Computed values

According to HSE, Bi2NiO6 (P321) has a calculated least direct gap of 0.58 eV.
At the HSE level, SnCdCu2Te2S2 (C2, #5) shows a calculated least direct gap of 0.91 eV and a calculated band gap with spin-orbit coupling of 0.81 eV.